- Li<sub>3</sub>Cl<sub>2</sub>Br (space group P-6m2): PBE density 2.542 g cm⁻³, ⟨d<sub>NN</sub>⟩ 2.628 angstrom, a-axis lattice constant 3.676 angstrom, length of lattice vector c 9.580 angstrom, average distance from the Li site to its 6 nearest neighbors 2.657 angstrom
- SnNbGe<sub>2</sub> (space group P-4m2): PBEsol density 5.508 g cm⁻³, ⟨d<sub>NN</sub>⟩ 2.558 angstrom, a-axis lattice constant 4.198 angstrom, length of lattice vector c 6.104 angstrom, average distance from the Nb site to its 4 nearest neighbors 2.519 angstrom